Calculated properties

crystal & symmetry & functional & net magnetic moment μ [Bohr magnetons per atom] \\
\hline
L12 Ni$_3$V & Pm-3m & DFT-r2SCAN & 0.00 \\
PdPtCu6 & Fm-3m & DFT-r2SCAN & 0.00 \\